Computed values

| Crystal | Space group | System | Method | Remark | Result |
|---|---|---|---|---|---|
| reaction Ti(N(CH3)2)2(NH)Cl2* → Ti(N(CH3)2)2(NH)Cl* + Cl* on N/Ti-terminated TiN(100) | - | - | rev-vdW-DF2 | this method missed its lab check | activation barrier from the adsorbed reactant 0.57 eV |
| Σ7 (321)[-111] symmetric tilt grain boundary in bcc W | - | mode I loading normal to the GB, 0 K, lateral lattice clamped, bicrystal with 60 sites, narrowest span 5.5 Å, interboundary distance 13 Å, 520 eV cutoff | PBEsol | not checked against measurements; usually a few % past an instability | ideal tensile strength (the highest normal stress) 33.1 GPa |
| B–N bond scission of BN* to B* + N* over the Co/Si termination of CoSi(100) | - | - | rev-vdW-DF2 | the saddle has no imaginary mode on a rigid slab | B-N distance in the transition state (breaking bond) 2.30 Å; net Bader charge on the adsorbate in the transition state -2.01 e; zero-point correction to the forward barrier -0.04 eV |
| dissociation of adsorbed HCOOH into adsorbed COOH and H on Ru(0001) at an EtCp precoverage of 1.3 nm⁻² | - | periodic surface cell of 1.59 square nanometres | rev-vdW-DF2 | not checked against measurements | reaction energy (each species adsorbed separately) -0.91 eV |
| reaction SiHBr2* → SiHBr* + Br* on Si-terminated ZrSi2(021) (axes c < a < b) | - | - | rev-vdW-DF2 | - | Br-Si distance in the transition state (breaking bond) 2.86 Å; magnitude of the transition state's imaginary frequency (rigid slab) 26 cm-1; net Bader charge on the adsorbate in the transition state -0.81 e; zero-point correction to the forward barrier -0.05 eV |
| α-cristobalite SiO2(101) with 4.9 single silanols per nm² | - | Hf atom (in C6H15HfO3; bonded to 3 O, and to 2 O of the surface) of the adsorbed product of the step O-Hf(OiPr)3* + H2O → O-Hf(OH)(OiPr)2* + iPrOH (earlier: Hf(OiPr)4 monomer binds at O-H and loses OiPr as iPrOH), coverage 0.61 per nm² | r2SCAN ΔSCF on r2SCAN+rVV10 geometries | not checked against measurements; the product may have lower forms; less sure for a transition metal in a compound | core-level Hf 4f7/2 binding-energy shift (relative to Hf bonded to 4 O in gaseous Hf(OiPr)4) 1.02 eV; initial-state part of the Hf 4f7/2 shift (relative to Hf bonded to 4 O in gaseous Hf(OiPr)4) 1.49 eV; final-state (screening) part of the Hf 4f7/2 shift (relative to Hf bonded to 4 O in gaseous Hf(OiPr)4) -0.47 eV |
| CsCl-type LaZn | Pm-3m | r2SCAN structure | PBEsol | the lattice has imaginary phonons at 295 K in one or more functionals | ballistic conductance per area (across the (001) plane) 0.604 ×10¹⁵ S/m²; ballistic conductance per area (across the (110) plane) 0.666 ×10¹⁵ S/m²; ballistic conductance per area (across the (111) plane) 0.684 ×10¹⁵ S/m² |
| Au | No. 225 | S interstitial defect | LAK + defect scattering theory | - | residual resistivity in the dilute limit 9.52 μΩ cm per at.% |
| pseudomorphic Ir on Nb(100) | - | 2 monolayers | r2SCAN+rVV10 | - | work function 4.82 eV; shortest distance from the first layer to substrate Nb 2.75 Å; Bader charge per atom of the first layer -0.66 e; magnitude of the top layer's Hirshfeld spin moment per atom 0.10 μB; top layer's d-band centre relative to the Fermi level -2.06 eV |
| reaction Ta(NH2)Cp(CO)* → TaCp(CO)* + NH2* on N-terminated ε-TaN(10-11) | - | - | harmonic transition-state theory on optB88-vdW//rev-vdW-DF2 | the same calculation in rev-vdW-DF2 missed its lab check on barriers | log10 of the forward rate constant in s⁻¹ (200 °C) 5.8; log10 of the forward rate constant in s⁻¹ (300 °C) 7.1; log10 of the forward rate constant in s⁻¹ (400 °C) 8.1; log10 of the backward rate constant in s⁻¹ (300 °C, per site at unit coverages) 0.9 |
| diamond cubic Si | No. 227 | N at a substitutional site paired with Au at a substitutional site, charge +1, Cs symmetry, local vibrational mode: the highest of 2 | RPBE at r2SCAN's lattice | - | harmonic wavenumber (64-site cell, one k-point) 623 cm-1 |
| CH3CH2C(O)CHCHCCH_ads on molybdenum (110) | - | - | rev-vdW-DF2 | this method missed its lab check | adsorption energy (negative if bound) -6.22 eV; formation energy (against CH4(g), H2O(g) and H2(g)) 3.88 eV |